Simulation summary

formula & space group & functional & energy of mixing from BP and BAs in the P63mc structure [meV/atom] \\
\hline
B2AsP & Pmc21 & DFT-r2SCAN & 8.456 \\